Crystal  Symmetry  Case  Method  Remark  Result
HfSiCN  R3m, #160  -  GGA-PBEsol  -  lowest q = 0 optical phonon frequency ν$_{opt}$ (minus sign if imaginary) 176.9 1/cm
HfCoNiSi$_{2}$  I$\bar{4}$m2, #119  -  SevenNet-0 (machine-learned potential)  -  lowest q = 0 optical phonon frequency ν$_{opt}$ (minus sign if imaginary) 100.2 1/cm
B$_{3}$Al$_{3}$N$_{5}$P  P3m1, #156  -  PET-MAD-S 1.6 (machine-learned potential)  -  lowest q = 0 optical phonon frequency ν$_{opt}$ (minus sign if imaginary) 52.45 1/cm
Mg3SSe2  P-6m2  -  GGA-PBE  -  lowest q = 0 optical phonon frequency ν$_{opt}$ (minus sign if imaginary) -52.45 1/cm
NiRu  P4/mmm, #123  with the lattice vectors of NiFe  CHGNet 0.3.0 (machine-learned potential)  -  lowest q = 0 optical phonon frequency ν$_{opt}$ (minus sign if imaginary) 165.6 1/cm
tellurium-I  -  (10$\bar{1}$0) plane strained biaxially by +1%  SevenNet-0+D3(BJ) (machine-learned potential)  doubtful  lowest q = 0 optical phonon frequency ν$_{opt}$ (minus sign if imaginary) 38.69 1/cm
β-quartz silica  -  (0001) plane strained biaxially by +0.5%  non-SCC DFTB (tight binding)  -  lowest q = 0 optical phonon frequency ν$_{opt}$ (minus sign if imaginary) -42.39 1/cm
ZrOS  P3m1  -  vdW-DF  -  lowest q = 0 optical phonon frequency ν$_{opt}$ (minus sign if imaginary) 184.1 1/cm
Fe$_{2}$Pt$_{3}$Co$_{3}$  P4mm, #99  -  PET-OMat-S (machine-learned potential)  -  lowest q = 0 optical phonon frequency ν$_{opt}$ (minus sign if imaginary) 93.59 1/cm
ZrNbTi$_{2}$O$_{8}$  C222, #21  -  PET-OMat-S (machine-learned potential)  -  lowest q = 0 optical phonon frequency ν$_{opt}$ (minus sign if imaginary) 92.27 1/cm
In$_{3}$ScN$_{4}$  P3m1, #156  -  GGA-PBEsol  -  lowest q = 0 optical phonon frequency ν$_{opt}$ (minus sign if imaginary) 65.14 1/cm
ScAlN2  P4/mmm  -  GGA-PBE  doubtful  lowest q = 0 optical phonon frequency ν$_{opt}$ (minus sign if imaginary) 152.3 1/cm; ⟨ε$_{∞}$⟩ 9.135; directionally averaged long-wavelength refractive index 3.022
MgCd$_{2}$S$_{3}$  Imm2, #44  with the lattice vectors of MgCd$_{2}$Se$_{3}$  GGA-PBEsol  -  lowest q = 0 optical phonon frequency ν$_{opt}$ (minus sign if imaginary) 56.63 1/cm; ⟨ε$_{∞}$⟩ 5.579; directionally averaged long-wavelength refractive index 2.362
Pt$_{3}$Fe  Pm$\bar{3}$m, #221  with the lattice vectors of Ni$_{3}$Fe  GGA-PBE  -  lowest q = 0 optical phonon frequency ν$_{opt}$ (minus sign if imaginary) 195.9 1/cm
HgZnS$_{2}$  P3m1, #156  -  GGA-PBE  -  lowest q = 0 optical phonon frequency ν$_{opt}$ (minus sign if imaginary) 69.40 1/cm
AlBiO3  R-3  -1.2% biaxial strain in the (0001) plane  MACE-MPA-0+D3(BJ) (machine-learned potential)  -  lowest q = 0 optical phonon frequency ν$_{opt}$ (minus sign if imaginary) 100.1 1/cm
ScRe$_{5}$Sn$_{2}$C$_{2}$  I4/mmm, #139  -  PET-OMat-S (machine-learned potential)  -  lowest q = 0 optical phonon frequency ν$_{opt}$ (minus sign if imaginary) -109.4 1/cm
hexagonal hafnium diboride  -  -  rev-vdW-DF2  -  lowest q = 0 optical phonon frequency ν$_{opt}$ (minus sign if imaginary) 441.5 1/cm
Sb$_{2}$SeTe$_{2}$  C2/m, #12  -  PET-OMat-S+D3(BJ) (machine-learned potential)  -  lowest q = 0 optical phonon frequency ν$_{opt}$ (minus sign if imaginary) 29.84 1/cm
NaAgO$_{2}$  C2/m, #12  sheared by +3% between the [010] and [100] axes  vdW-DF-C09  -  lowest q = 0 optical phonon frequency ν$_{opt}$ (minus sign if imaginary) 157.1 1/cm
RbYTe2  P63/mmc  -  GGA-PBE  -  lowest q = 0 optical phonon frequency ν$_{opt}$ (minus sign if imaginary) 27.95 1/cm
CuAu-ordered AlGaN$_{2}$  -  -  PBE+D4  -  lowest q = 0 optical phonon frequency ν$_{opt}$ (minus sign if imaginary) 253.8 1/cm
YSc4N5  I4/m  +2% biaxial strain in the (110) plane, other dimensions held  PET-MAD-S 1.6 (machine-learned potential)  -  lowest q = 0 optical phonon frequency ν$_{opt}$ (minus sign if imaginary) 185.2 1/cm
BaCd$_{2}$Sb$_{2}$  P$\bar{3}$m1, #164  -  vdW-DF  -  lowest q = 0 optical phonon frequency ν$_{opt}$ (minus sign if imaginary) 41.17 1/cm
Ta$_{2}$RuNiSi$_{2}$  R$\bar{3}$m, #166  -  PET-OMat-S (machine-learned potential)  -  lowest q = 0 optical phonon frequency ν$_{opt}$ (minus sign if imaginary) 117.1 1/cm
WSSe  -  nanosheet  GFN1-xTB (tight binding)  -  lowest q = 0 optical phonon frequency ν$_{opt}$ (minus sign if imaginary) 97.39 1/cm
tantalum pentoxide (Ta$_{2}$O$_{5}$)  Cmmm, #65  +1% [010] uniaxial strain  CHGNet 0.3.0 (machine-learned potential)  -  lowest q = 0 optical phonon frequency ν$_{opt}$ (minus sign if imaginary) -38.48 1/cm
CdHgSSe  R3m, #160  -1.5% [0001] uniaxial strain  r²SCAN  -  lowest q = 0 optical phonon frequency ν$_{opt}$ (minus sign if imaginary) 24.24 1/cm
magnesium aluminate (MgAl$_{2}$O$_{4}$)  Imma, #74  -  GGA-PBE  -  lowest q = 0 optical phonon frequency ν$_{opt}$ (minus sign if imaginary) 222.1 1/cm
SrAu$_{5}$  P6/mmm, #191  -  r²SCAN  -  lowest q = 0 optical phonon frequency ν$_{opt}$ (minus sign if imaginary) 40.86 1/cm
Li$_{7}$Pb$_{2}$  Cmmm, #65  -  GGA-PBE  -  lowest q = 0 optical phonon frequency ν$_{opt}$ (minus sign if imaginary) 37.76 1/cm
HfV  P-6m2  -  MACE-MPA-0 (machine-learned potential)  -  lowest q = 0 optical phonon frequency ν$_{opt}$ (minus sign if imaginary) -31.13 1/cm